Task: estimate the PBEsol result for AuGeZr₄ (No. 97).
Answer: elastic constant C33 161.4 GPa, elastic constant C44 66.23 GPa, Drude plasma energy (mean over directions) 3.041 eV, Drude plasma energy (in the basal plane) 2.925 eV, Drude plasma energy (along c) 3.259 eV and resistivity times mean free path, ρλ (mean over directions) 13.40 10⁻¹⁶ Ω m²

Task: estimate the PBEsol result for PtRhTi₂Zn₂ (No. 187).
Answer: elastic constant C33 299.8 GPa, elastic constant C44 28.73 GPa, Poisson's ratio (Hill average) 0.369, longitudinal speed of sound in a polycrystal 4.927 km/s, transverse speed of sound in a polycrystal 2.246 km/s and elastic Debye temperature 310.6 K

Task: estimate the PBEsol result for GaHf₂N (No. 194).
Answer: elastic constant C33 276.3 GPa, elastic constant C44 124.3 GPa, Poisson's ratio (Hill average) 0.239, longitudinal speed of sound in a polycrystal 5.111 km/s, transverse speed of sound in a polycrystal 2.992 km/s and elastic Debye temperature 399.4 K

Task: estimate the PBEsol result for ordered Cd₀.₂₅Zn₀.₇₅O (No. 115).
Answer: elastic constant C33 160.8 GPa, elastic constant C44 43.74 GPa, Poisson's ratio (Hill average) 0.393, longitudinal speed of sound in a polycrystal 5.366 km/s, transverse speed of sound in a polycrystal 2.251 km/s and elastic Debye temperature 324.7 K

Q: What does PBEsol give for ZrNbCSn (P-3m1)?
A: The elastic constant C33 is 260.9 GPa, the elastic constant C44 is 111.9 GPa, the Poisson's ratio (Hill average) is 0.255, the longitudinal speed of sound in a polycrystal is 5.889 km/s, the transverse speed of sound in a polycrystal is 3.376 km/s and the elastic Debye temperature is 438.5 K.

Task: estimate the PBEsol result for AgAsO₄Zn (No. 82).
Answer: elastic constant C33 42.07 GPa, elastic constant C44 20.67 GPa, Poisson's ratio (Hill average) 0.351, longitudinal speed of sound in a polycrystal 3.667 km/s, transverse speed of sound in a polycrystal 1.757 km/s and elastic Debye temperature 241.2 K

Task: estimate the HISS result for CGaNbSc₂ (No. 123).
Answer: elastic constant C33 382.9 GPa, elastic constant C44 94.58 GPa, Poisson's ratio (Hill average) 0.203, longitudinal speed of sound in a polycrystal 7.329 km/s, transverse speed of sound in a polycrystal 4.475 km/s and elastic Debye temperature 576.9 K

Q: What does HSE06 give for Al₂SrZn₂ (No. 123)?
A: The elastic constant C33 is 98.62 GPa, the elastic constant C44 is 58.40 GPa, the Poisson's ratio (Hill average) is 0.179, the longitudinal speed of sound in a polycrystal is 5.236 km/s, the transverse speed of sound in a polycrystal is 3.273 km/s and the elastic Debye temperature is 390.0 K.

Q: What does LDA give for S₃Se₂TeZr₃ (No. 156)?
A: The elastic constant C33 is 49.26 GPa, the elastic constant C44 is 13.89 GPa and the Poisson's ratio (Hill average) is 0.226.

Task: estimate the PBEsol result for InAl3P2Sb2 (P3m1).
Answer: elastic constant C33 129.1 GPa, elastic constant C44 25.41 GPa, Poisson's ratio (Hill average) 0.283, Vickers hardness (empirical estimate) 4.768 GPa, longitudinal speed of sound in a polycrystal 5.093 km/s and transverse speed of sound in a polycrystal 2.801 km/s

Q: What does PBEsol give for ordered CGe₃.₅Si₁.₅ (No. 156)?
A: The elastic constant C33 is 229.9 GPa, the elastic constant C44 is 49.07 GPa, the Poisson's ratio (Hill average) is 0.268, the Vickers hardness (empirical estimate) is 7.364 GPa, the longitudinal speed of sound in a polycrystal is 5.727 km/s and the transverse speed of sound in a polycrystal is 3.222 km/s.

Task: estimate the PBEsol result for AlGeNi (No. 129).
Answer: elastic constant C33 289.2 GPa, elastic constant C44 57.43 GPa, Drude plasma energy (mean over directions) 5.234 eV, Drude plasma energy (in the basal plane) 5.690 eV, Drude plasma energy (along c) 4.174 eV and resistivity times mean free path, ρλ (mean over directions) 12.15 10⁻¹⁶ Ω m²

Task: estimate the optPBE-vdW result for CaPtLi2 (P4/mmm).
Answer: elastic constant C33 49.54 GPa, elastic constant C44 15.13 GPa, Drude plasma energy (mean over directions) 4.022 eV, Drude plasma energy (in the basal plane) 3.607 eV, Drude plasma energy (along c) 4.743 eV and resistivity times mean free path, ρλ (mean over directions) 20.93 10⁻¹⁶ Ω m²

Q: What does PBEsol give for HfMoWC2 (R3m)?
A: The elastic constant C33 is 427.5 GPa, the elastic constant C44 is 131.1 GPa, the Drude plasma energy (mean over directions) is 4.789 eV, the Drude plasma energy (in the basal plane) is 4.691 eV, the Drude plasma energy (along c) is 4.979 eV and the resistivity times mean free path, ρλ (mean over directions) is 9.170 10⁻¹⁶ Ω m².

Task: estimate the PBEsol result for Al₃CoNi₂ (No. 123).
Answer: elastic constant C33 227.2 GPa, elastic constant C44 135.9 GPa, Poisson's ratio (Hill average) 0.288, longitudinal speed of sound in a polycrystal 6.947 km/s, transverse speed of sound in a polycrystal 3.791 km/s and elastic Debye temperature 556.4 K

Task: estimate the HISS result for La3Te2S (P-3m1).
Answer: elastic constant C33 87.05 GPa, elastic constant C44 53.35 GPa, Poisson's ratio (Hill average) 0.311, longitudinal speed of sound in a polycrystal 4.116 km/s, transverse speed of sound in a polycrystal 2.157 km/s and elastic Debye temperature 229.4 K